Simulation summary

Within B2GP-PLYP-D3(BJ)//ωB97X-D3(BJ), gaseous SnH2(OMe2) (name: (dimethyl ether)dihydridotin) (remark: not checked against measurements) is found to have a vertical ionization potential of 7.86 eV, an adiabatic ionization potential of 7.27 eV, an adiabatic electron affinity (anion is a weakly bound complex of fragments) of 0.64 eV and a vertical detachment energy (VDE) of the anion as a loosely bound fragment complex of 1.31 eV.

gaseous Sn(OH)(acac) (name: (acetylacetonato)(hydroxo)tin) was studied in ωB97M-V//ωB97X-D3(BJ) (remark: not checked against measurements), where its vertical ionization potential equals 8.97 eV, its adiabatic ionization potential equals 8.11 eV, its EA (vertical) equals 0.11 eV, its adiabatic EA equals 0.54 eV and its E(neutral) − E(anion) at the anion's equilibrium geometry equals 0.94 eV.

Within PBE0-D3(BJ)//ωB97X-D3(BJ), gaseous GeF(OH)3 (name: fluorotrihydroxygermane) (remark: not checked against measurements) is found to have a vertical ionization potential of 11.90 eV, an adiabatic ionization potential of 11.16 eV, an adiabatic EA of 0.38 eV and an E(neutral) − E(anion) at the anion's equilibrium geometry of 2.62 eV.

Within r2SCAN-D4//ωB97X-D3(BJ), gaseous GaHMeCl (name: chlorohydrido(methyl)gallium) (remark: this method's mean absolute error is over its lab check's limit) is found to have a vertical ionization potential of 10.07 eV.